First-principles data

Task: estimate the HSE06 result for a neutral Pb-on-Sn antisite in CaPbSn2O6 [Amm2] (30-atom cell, from the pure elements).
Answer: formation energy 2.7 eV

Q: What does MACE-MPA-0 (machine-learned potential) give for a neutral Ge antisite on the Ti site (14-fold site) in Ti5Ge3 [Fmmm] (32-atom cell, Ti-rich)?
A: The formation energy is 3.5 eV.

Q: What does PET-MAD-S 1.6 (machine-learned potential) give for a neutral vacant S site (site 3 of 3) in Sn2K2S5 [C2/c] (36-atom cell, from the pure elements)?
A: The formation energy is 1.3 eV.

Task: estimate the r²SCAN+rVV10+SOC result for neutral Cu at an interstitial site in In2BiSbTe6 [Cm] (30-atom cell, from the pure elements) (remark: doubtful: it includes the strain energy of another functional's geometry).
Answer: formation energy 0.6 eV

Task: estimate the MS1 result for a neutral vacant Ta site (site 2 of 3) in Nb2Ta6CN3 [P2/m] (24-atom cell, from the pure elements) (remark: doubtful: it includes the strain energy of another functional's geometry).
Answer: formation energy 2.6 eV

Q: What does PBEsol give for a neutral Mo vacancy (site 2 of 2) in Nb2Mo3N5 [P-6m2] (40-atom cell, from the pure elements)?
A: The formation energy is 1.2 eV.

Q: What does HSE06 give for a neutral Te antisite on the Cd site in ordered Cd0.25Zn0.75Se0.5Te0.5 [R3m] (32-atom cell, from the pure elements)?
A: The formation energy is 3.1 eV.

Q: What does HSE06 give for a neutral In antisite on the Ir site in In2Ni4Ir2C [P4/mmm] (36-atom cell, from the pure elements) (remark: doubtful: it includes the strain energy of another functional's geometry)?
A: The formation energy is 1.6 eV.

Q: What does PBEsol give for a neutral As antisite on the In site (site 6 of 7) in ordered In0.875Ga0.125P0.375As0.625 [P1] (32-atom cell, from the pure elements)?
A: The formation energy is 1.7 eV.

Task: estimate the r²SCAN+rVV10 result for a neutral Cl antisite on the Pb site in PbLa2Cl2 [P-3m1] (30-atom cell, from the pure elements).
Answer: formation energy -1.0 eV

Q: What does HSE06 give for a neutral Mg vacancy in RbMg4P2As [P4/mmm] (32-atom cell, from the pure elements) (remark: doubtful: it includes the strain energy of another functional's geometry)?
A: The formation energy is 3.5 eV.

Q: What does HSE06 give for a neutral Mg antisite on the Y site in CuAu2Y3Mg3 [P31m] (27-atom cell, from the pure elements) (remark: doubtful: it includes the strain energy of another functional's geometry)?
A: The formation energy is 0.8 eV.

Q: What does r²SCAN+SOC give for a neutral vacant N site (site 3 of 3) in Hf3CN2 [P4/mmm] (48-atom cell, from the pure elements) (remark: doubtful: it includes the strain energy of another functional's geometry)?
A: The formation energy is 3.8 eV.

Q: What does HSE06 give for neutral Li at an interstitial site in Sn4Ge3 [P1] (28-atom cell, Ge-rich) (remark: doubtful: it includes the strain energy of another functional's geometry)?
A: The formation energy is -0.2 eV.

Q: What does SOGGA give for a neutral Ga vacancy in CeNiGa [P-62m] (27-atom cell, from the pure elements) (remark: doubtful: it includes the strain energy of another functional's geometry)?
A: The formation energy is 2.9 eV.

Task: estimate the HSE06 result for a neutral Sn antisite on the Ir site (site 2 of 3) in Sn2Ir3Sc2 [R3m] (28-atom cell, from the pure elements) (remark: doubtful: it includes the strain energy of another functional's geometry).
Answer: formation energy 3.0 eV

Task: estimate the MACE-MPA-0 (machine-learned potential) result for a neutral Cu-on-Au antisite in AgCu4AuSn2 [Amm2] (32-atom cell, from the pure elements).
Answer: formation energy 0.2 eV

Task: estimate the SevenNet-l3i5 (machine-learned potential) result for a neutral vacant Ga site (site 2 of 3) in ordered Ga0.75Al0.25N [R3m] (32-atom cell, from the pure elements).
Answer: formation energy 7.2 eV

Q: What does r²SCAN+D3(BJ) give for a neutral Se antisite on the S site (site 1 of 4) in ordered SnS1.6Se0.4 [P-3m1] (45-atom cell, from the pure elements)?
A: The formation energy is 0.2 eV.

Q: What does WC give for a neutral Sc-on-Y antisite in Y3Sc2Al3O12 [Ia-3d] (80-atom cell, from the pure elements) (remark: doubtful: it includes the strain energy of another functional's geometry)?
A: The formation energy is 1.0 eV.

Task: estimate the HSE06 result for neutral F at an interstitial site in Bi2AgRuO6 [R3] (30-atom cell, from the pure elements) (remark: doubtful: it includes the strain energy of another functional's geometry).
Answer: formation energy -0.4 eV

Task: estimate the r²SCAN+SOC result for a neutral vacant Sr site in Ga2AuRhSr [P4/nmm] (30-atom cell, from the pure elements) (remark: doubtful: it includes the strain energy of another functional's geometry).
Answer: formation energy 3.8 eV

Task: estimate the PBEsol result for a neutral C vacancy (next to 3 Hf and 3 V) in Hf5VC2N4 [P3m1] (48-atom cell, from the pure elements).
Answer: formation energy 1.0 eV

Q: What does HSE06 give for a neutral vacant Cd site (site 3 of 5) in ZnCd5STe5 [Pmm2] (24-atom cell, from the pure elements)?
A: The formation energy is 2.7 eV.

Q: What does mBEEF give for a neutral Au antisite on the Ni site in Bi2NiAu [P-3m1] (36-atom cell, from the pure elements) (remark: doubtful: it includes the strain energy of another functional's geometry)?
A: The formation energy is -0.2 eV.

Task: estimate the r²SCAN+SOC result for a neutral vacant C site (site 2 of 3) in Nb3TiC3 [R3m] (28-atom cell, from the pure elements).
Answer: formation energy 1.8 eV

Q: What does rev-vdW-DF2 give for a neutral Hg-on-Te antisite (next to 3 Cd and 1 Hg) in Cd4HgS3Te2 [Cm] (30-atom cell, from the pure elements) (remark: doubtful: it includes the strain energy of another functional's geometry)?
A: The formation energy is 1.6 eV.

Task: estimate the MACE-MPA-0 (machine-learned potential) result for a neutral Ba self-interstitial in BaGeOsO6 [P312] (27-atom cell, from the pure elements).
Answer: formation energy -1.6 eV

Task: estimate the GAM result for a neutral P antisite on the In site (site 1 of 4) in ordered In0.5Ga0.5P [R3m] (48-atom cell, from the pure elements) (remark: doubtful: it includes the strain energy of another functional's geometry).
Answer: formation energy 1.9 eV

Q: What does PBEsol give for a neutral vacant O site (site 4 of 9) in US2O9 [P-1] (24-atom cell, from the pure elements)?
A: The formation energy is 2.4 eV.

Task: estimate the r²SCAN+SOC result for a neutral Se-on-Te antisite in a sheet of Zr2Se3Te (36-atom cell, from the pure elements) (remark: doubtful: it includes the strain energy of another functional's geometry).
Answer: formation energy -0.8 eV

Q: What does PET-OMat-S (machine-learned potential) give for a neutral Zr antisite on the Zn site in SnZn2Zr5 [Fmmm] (32-atom cell, from the pure elements)?
A: The formation energy is 0.6 eV.